Q: What does HSE12s give for CoNiInSb in P2$_1$?
A: The calculated energy band gap is 0.00 eV.

Task: estimate the PBEsol+DMFT result for the (101) MnFe$_2$Al$_3$ surface in P4/mmm (8.1 Å thin film).
Answer: calculated energy band gap 0.00 eV

Task: estimate the DFT-HSE06 result for Y$_4$BSe$_2$S in Cmmm.
Answer: calculated energy band gap 0.00 eV

Task: estimate the BLYP+D3 result for the (010) InAl$_4$As$_3$Sb$_2$ surface in Cm (4.2 Å thin film).
Answer: calculated energy band gap 1.80 eV

Task: estimate the DFT-HSE06 result for the (10-10) surface of ZrPdSn in P63/mmc (12.1 Å film).
Answer: calculated energy band gap 0.00 eV

Q: What does DFT-r2SCAN give for the (100) Ti$_2$TaNi$_2$Al$_5$ surface in P4/mbm (17.2 Å thin film)?
A: The calculated energy band gap is 0.00 eV.

Task: estimate the DFT-HSE06 result for Ru$_4$FeGa$_5$ in P4/mmm.
Answer: calculated energy band gap 0.00 eV

Task: estimate the HISS+SOC result for the (110) NaSrAs surface in F$\bar{4}$3m (10.1 Å thin film).
Answer: calculated energy band gap 1.56 eV

Task: estimate the DFT-HSE06 result for ordered In$_{0.5}$Al$_{0.5}$Se in P$\bar{1}$.
Answer: calculated energy band gap 0.91 eV

Q: What does evGW0@r2SCAN give for Cs$_2$As$_2$P in Fmmm?
A: The calculated energy band gap is 1.78 eV.

Task: estimate the DFT-HSE06 result for the (001) HfNb$_2$Sb surface in Cmcm (5.3 Å thin film).
Answer: calculated energy band gap 0.00 eV

Q: What does DFT-r2SCAN give for BaMg$_2$Ga$_6$ in Immm?
A: The calculated energy band gap is 0.00 eV.

Task: estimate the DFT-PBEsol result for a (100) thin film of Ca$_2$Ni$_2$Ge (~9 Å thick, indexed on the ordered crystal's axes, outermost Ca replaced by Ba).
Answer: calculated energy band gap 0.00 eV

Q: What does DFT-HSE06 give for the (11-20) surface of Hg2Zn2S3Te in P3m1 (8.1 Å film)?
A: The calculated energy band gap is 1.82 eV.

Task: estimate the DFT-PBEsol result for Pd$_3$Sn in I4/mmm.
Answer: calculated energy band gap 0.00 eV

Q: What does HSE12s give for Ba$_2$Au$_6$AgZn in C2/m?
A: The calculated energy band gap is 0.00 eV.

Q: What does MS0 give for In$_2$Ga$_2$AlP$_4$Sb in Pm?
A: The calculated energy band gap is 0.00 eV.

Q: What does DFT-HSE06 give for the (11$\bar{2}$0) Hf$_4$GePN$_2$ surface in P$\bar{6}$m2 (4.9 Å thin film)?
A: The calculated energy band gap is 0.00 eV.

Task: estimate the HSEsol result for ordered Sn$_{0.5}$Si$_{0.5}$O$_2$ in C222$_1$.
Answer: calculated energy band gap 4.77 eV

Task: estimate the DFT-r2SCAN result for the (010) InGa$_3$PSb$_3$ surface in P1 (6.4 Å thin film).
Answer: calculated energy band gap 0.30 eV

Task: estimate the sX-LDA result for the (010) SrMgH$_4$ surface in Cmc2$_1$ (19.9 Å thin film).
Answer: calculated energy band gap 3.24 eV

Task: estimate the DFT-HSE06 result for Ti$_3$Rh in Cmcm.
Answer: calculated energy band gap 0.00 eV

Task: estimate the DFT-HSE06 result for the (101) Pt$_5$PdCu$_4$ surface in P4/mmm (10.8 Å thin film).
Answer: calculated energy band gap 0.00 eV

Task: estimate the r2SCAN+D3(BJ)-ATM result for HfWTi2O8 in Cmmm.
Answer: calculated energy band gap 0.00 eV

Task: estimate the sX-LDA result for Al$_2$GeO$_5$ in Cmcm.
Answer: calculated energy band gap 5.90 eV

Q: What does TM give for GaAlBAs$_3$ in Pm?
A: The calculated energy band gap is 0.58 eV.

Task: estimate the DFT-HSE06 result for the (110) Mg$_3$La$_4$Y surface in P4/mmm (10.9 Å thin film).
Answer: calculated energy band gap 0.00 eV

Task: estimate the DFT-r2SCAN result for the (010) CdGa$_4$Bi$_4$S surface in R3m (8.9 Å thin film).
Answer: calculated energy band gap 0.75 eV

Task: estimate the DFT-PBEsol result for the (101) Ir$_3$Si surface in I4/mcm (4.4 Å thin film).
Answer: calculated energy band gap 0.00 eV

Task: estimate the vdW-DF-C09 result for Mg$_5$VRh$_6$ in Cmmm.
Answer: calculated energy band gap 0.00 eV

Q: What does v2-sregTM give for the (10$\bar{1}$0) V$_2$W surface in P$\bar{3}$m1 (7.3 Å thin film)?
A: The calculated energy band gap is 0.00 eV.

Q: What does DFT-HSE06 give for the (100) Ta$_3$Ni$_4$ surface in I4/mmm (6.3 Å thin film)?
A: The calculated energy band gap is 0.00 eV.